Computed values

AuSnY in P63mc / LDA / formation enthalpy -0.96 eV/atom
AlAsGaSb in Pmc21 / r2SCAN / formation enthalpy -0.36 eV/atom